[PBE0-D3(BJ)//ωB97X-D3(BJ)] splitting of TiI(g) into atomic titanium and atomic iodine (remark: not checked against measurements; includes a large, rough spin-orbit shift; a ground state's spin is unsure): bond dissociation energy D_0 = 3.34 eV
[r2SCAN-D4//ωB97X-D3(BJ)] dissociation of gaseous Ru(CO)(N2) into Ru(CO) and N2 (remark: not checked against measurements): bond dissociation energy D_0 = 1.09 eV
[ωB97M-V//ωB97X-D3(BJ)] gas-phase dissociation GaMe(NHtBu) → GaMe + NHtBu (remark: not checked against measurements): bond dissociation energy D_0 = 1.79 eV
[PBE0-D3(BJ)//ωB97X-D3(BJ)] gas-phase dissociation SnMe2(OMe)2 → SnMe(OMe)2 + CH3 (remark: not checked against measurements): bond dissociation energy D_0 = 2.78 eV
[r2SCAN-D4//ωB97X-D3(BJ)] cleavage of the CI3–I bond in gas-phase CI4 (remark: not checked against measurements): bond dissociation energy D_0 = 1.33 eV
[B2GP-PLYP-D3(BJ)//ωB97X-D3(BJ)] dissociation of gaseous Co(CO)(NO)(N2) into Co(CO)(N2) and NO (remark: not checked against measurements; the double hybrid and the other functionals disagree; spin-contaminated): bond dissociation energy D_0 = 0.61 eV
[CCSD(T)//ωB97X-D3(BJ)] cleavage of the BO–Cl bond in gas-phase BOCl (remark: not checked against measurements): bond dissociation energy D_0 = 5.07 eV
[B2GP-PLYP-D3(BJ)//ωB97X-D3(BJ)] the gas-phase dissociation SnMe2I → SnMeI + CH3 (remark: not checked against measurements): bond dissociation energy D_0 = 1.30 eV
[PBE0-D3(BJ)//ωB97X-D3(BJ)] gas-phase dissociation SnMe3(OPh) → SnMe3 + OPh (remark: not checked against measurements): bond dissociation energy D_0 = 2.82 eV
[r2SCAN-D4//ωB97X-D3(BJ)] the gas-phase dissociation MoClBr → MoBr + Cl (remark: not checked against measurements): bond dissociation energy D_0 = 3.94 eV
[B2GP-PLYP-D3(BJ)//ωB97X-D3(BJ)] the gas-phase dissociation SiFCl2 → SiFCl + Cl (remark: not checked against measurements): bond dissociation energy D_0 = 2.75 eV
[B2GP-PLYP-D3(BJ)//ωB97X-D3(BJ)] gas-phase dissociation CuCp(CO) → CuCp + CO (remark: not checked against measurements): bond dissociation energy D_0 = 2.19 eV
[B2GP-PLYP-D3(BJ)//ωB97X-D3(BJ)] gas-phase dissociation GeMeBr2 → GeMeBr + Br (remark: not checked against measurements): bond dissociation energy D_0 = 2.08 eV
[CCSD(T)//ωB97X-D3(BJ)] gas-phase dissociation AlPhCl2 → AlCl2 + Ph (remark: not checked against measurements): bond dissociation energy D_0 = 4.09 eV
[B2GP-PLYP-D3(BJ)//ωB97X-D3(BJ)] gas-phase dissociation Ru(C6H6)(C4H6) → Ru(C6H6) + 1,3-C4H6, ligand: butadiene (remark: not checked against measurements): bond dissociation energy D_0 = 3.91 eV
[r2SCAN-D4//ωB97X-D3(BJ)] gas-phase dissociation PhPO3H2 → C6H6O3P (SMILES [O]P(=O)(O)c1ccccc1) + H, parent molecule: phenylphosphonic acid (remark: not checked against measurements): bond dissociation energy D_0 = 4.41 eV
[ωB97M-V//ωB97X-D3(BJ)] the gas-phase dissociation SiH(NEt2) → SiH + NEt2 (remark: not checked against measurements): bond dissociation energy D_0 = 4.05 eV
[B2GP-PLYP-D3(BJ)//ωB97X-D3(BJ)] the gas-phase dissociation BMe(NH3) → BMe + NH3 (remark: not checked against measurements): bond dissociation energy D_0 = 0.33 eV
[B2GP-PLYP-D3(BJ)//ωB97X-D3(BJ)] cleavage of the LaF–F bond in gas-phase LaF2 (remark: not checked against measurements): bond dissociation energy D_0 = 6.59 eV
[B2GP-PLYP-D3(BJ)//ωB97X-D3(BJ)] the gas-phase dissociation IrO2(OH)2 → IrO2(OH) + OH (remark: not checked against measurements): bond dissociation energy D_0 = 1.35 eV
[CCSD(T)//ωB97X-D3(BJ)] dissociation of gaseous RhCl(OH) into RhCl and OH (remark: not checked against measurements): bond dissociation energy D_0 = 3.08 eV
[B2GP-PLYP-D3(BJ)//ωB97X-D3(BJ)] gas-phase dissociation AlMe2(NHtBu) → AlMe(NHtBu) + CH3 (remark: not checked against measurements): bond dissociation energy D_0 = 3.47 eV
[B2GP-PLYP-D3(BJ)//ωB97X-D3(BJ)] gas-phase dissociation GaH2Me → GaHMe + H (remark: not checked against measurements): bond dissociation energy D_0 = 3.36 eV
[B2GP-PLYP-D3(BJ)//ωB97X-D3(BJ)] gas-phase dissociation SiF(NMe2)2 → SiF(NMe2) + NMe2 (remark: not checked against measurements): bond dissociation energy D_0 = 1.91 eV
[B2GP-PLYP-D3(BJ)//ωB97X-D3(BJ)] splitting of HF(g) into atomic fluorine and atomic hydrogen (remark: not checked against measurements): bond dissociation energy D_0 = 5.68 eV
[PBE0-D3(BJ)//ωB97X-D3(BJ)] gas-phase dissociation SiCl(NMe2)3 → SiCl(NMe2)2 + NMe2 (remark: not checked against measurements): bond dissociation energy D_0 = 3.98 eV
[B2GP-PLYP-D3(BJ)//ωB97X-D3(BJ)] cleavage of the ZrCl2–O bond in gas-phase ZrOCl2 (remark: not checked against measurements): bond dissociation energy D_0 = 7.69 eV
[PBE0-D3(BJ)//ωB97X-D3(BJ)] gas-phase dissociation ZrCl3(Me-amd) → ZrCl2(Me-amd) + Cl, Me-amd: N,N'-dimethylacetamidinato (remark: not checked against measurements): bond dissociation energy D_0 = 4.70 eV
[CCSD(T)//ωB97X-D3(BJ)] cleavage of the AsHCl–Cl bond in gas-phase AsHCl2 (remark: not checked against measurements): bond dissociation energy D_0 = 3.11 eV
[PBE0-D3(BJ)//ωB97X-D3(BJ)] gas-phase dissociation Si(OMe)3(OCH2CF3) → Si(OMe)2(OCH2CF3) + OCH3 (remark: not checked against measurements): bond dissociation energy D_0 = 5.04 eV
[r2SCAN-D4//ωB97X-D3(BJ)] gas-phase dissociation InCl(OMe) → InCl + OCH3 (remark: not checked against measurements): bond dissociation energy D_0 = 1.08 eV
[CCSD(T)//ωB97X-D3(BJ)] gas-phase dissociation BH2(OiPr) → BH2 + OiPr (remark: not checked against measurements): bond dissociation energy D_0 = 6.11 eV